| formula | symmetry | case | functional | remark | result |
|---|---|---|---|---|---|
| CdSnAsSb | R3m | - | OFR2 | - | volume per atom 31 Å³/atom |
| TiAl3-type InPd3 | - | - | HSE12s | - | lowest ω_opt(Γ) (< 0 if imaginary) 133.1 cm-1 |
| FeTi3 | Immm | - | DFT-HSE06 | - | volume per atom 15 Å³/atom |
| AgAuBr2Cl2 | P-1 | -4.5% biaxial strain in the (001) plane, other dimensions held | TASK | - | computed minimum direct energy gap 0.466 eV |
| TiZrHf2O8 | Cmm2 | +1.2% biaxial strain parallel to (001) | DFT-r2SCAN | - | strain energy per atom 4.002 meV/atom; average in-plane normal stress (+ tensile, − compressive) 4.349 GPa |
| Sb2S2Se | R-3m | - | optB86b-vdW | - | lowest ω_opt(Γ) (< 0 if imaginary) 56.51 cm-1 |
| 3R-MoSe2 | - | -2.4% [0001] uniaxial strain | PBEsol+DMFT | - | largest persistent d-electron local moment in the paramagnet 0.013 μB; highest instantaneous on-site magnetic moment of the d electrons 1.757 μB |
| Zn3HgBe2Te6 | P3m1 | - | MACE-MPA-0 (machine-learned potential) | without LO-TO splitting | highest-frequency Γ mode without LO–TO splitting 476 cm-1 |